First-principles data

crystal; system; theory; remark; threshold recoil energy [eV]; threshold recoil energy as a multiple of the removal energy without relaxation
Br-modified H-Si(111) (originally one H on each top Si, 5.2 Br/nm² in place of H); recoil ejection of Br from the surface, topmost Br, bonded to 1 surface Si atom, initial velocity along the outward normal, 1.15 nm² supercell, T = 0 K; r²SCAN molecular dynamics; this method missed its lab check on differences between elements' cohesive energies; 4.65; 1.31